Simulation summary

[r²SCAN+rVV10] film of R-3c Ga2O3 (0001) on Fm-3m GeTe (111): work of separation = 0.819 J m⁻², smallest cross-interface atomic separation = 1.92 Å, interfacial dipole = -0.839 eV
[r²SCAN+rVV10] P63/mmc MnAs(10-10) on Im-3m Mo(110): work of separation = 3.11 J m⁻², smallest cross-interface atomic separation = 2.50 Å, ΔΦ (MnAs relative to Mo) = 0.255 eV
[r²SCAN+rVV10] Pn-3m SiC2N4(110) on Fd-3m Ge(110): work of separation = 1.23 J m⁻², smallest cross-interface atomic separation = 1.93 Å, interfacial dipole = 0.983 eV
[r²SCAN+rVV10] Fm-3m Au(100) on Fm-3m BaS(100) (remark: this method failed a lab check: work of separation): work of separation = 0.886 J m⁻²